HSE06 hybrid DFT run on MoIr (P4/mmm) finished: formation enthalpy = -0.35 eV per atom